DFT results

When the reaction MoO2Cl2 → MoO2Cl* + Cl* at a full inhibitor layer of methoxytrimethylsilane (bound by SiMe3(OMe) → SiC4H11O* + ½ H2; 2.6 per nm²) on pristine Mo(110) (1.54 nm² cell) is calculated with r2SCAN+rVV10 (remark: an unconfirmed saddle), the Bader charge of the reacting Cl atom at the transition state is -0.66 e.